crystal  space group  theory  remark  result
N₆SnV₅  C2/m  PET-OMat-S (machine-learned potential)  without LO-TO splitting  top optical phonon 622 cm-1
LiBPbO4  I-4  SevenNet-l3i5+D3(BJ) (machine-learned potential)  -  shear modulus (Hill average) 30.05 GPa; Young's modulus (Hill average) 78.97 GPa; elastic constant C11 120.1 GPa; elastic constant C12 49.46 GPa; elastic constant C13 55.93 GPa; elastic constant C33 82.30 GPa